Formula & Case & Functional & Remark & Result \\
\hline
freestanding (100)-oriented tetragonal HfO2 (P42/nmc) thin film with a thickness of 8 cation layers & indexing cell 3.6 Å × 3.6 Å × 5.2 Å, NH3 uptake of 3 per 37 Å² per side & r2SCAN+rVV10 & not checked against measurements; some molecules are loosely bound and turn easily; sensitive to the arrangement of H & effective coordination number (ECN) in cation layer 1, counting from the face with higher E_vac 6.3; effective coordination number (ECN) in cation layer 2, counting from the face with higher E_vac 7.0; effective coordination number (ECN) in cation layer 3, counting from the face with higher E_vac 6.8; effective coordination number (ECN) in cation layer 4, counting from the face with higher E_vac 6.8; effective coordination number (ECN) in cation layer 5, counting from the face with higher E_vac 6.8; effective coordination number (ECN) in cation layer 6, counting from the face with higher E_vac 6.6 \\
unsupported 6-cation-layer (101) slab cleaved from ferroelectric o-ZrO2 (Pca21) & P along c, 1 F⁻ adsorbed on the P+ surface and 1 F substituting for O on the P− surface per 37 Å² & r2SCAN+rVV10 & not checked against measurements & effective coordination number (ECN) in cation layer 1, counting from the positively polarised face 5.1; effective coordination number (ECN) in cation layer 2, counting from the positively polarised face 6.6; effective coordination number (ECN) in cation layer 3, counting from the positively polarised face 6.8; effective coordination number (ECN) in cation layer 4, counting from the positively polarised face 6.7; effective coordination number (ECN) in cation layer 5, counting from the positively polarised face 6.5; effective coordination number (ECN) in cation layer 6, counting from the positively polarised face 5.1 \\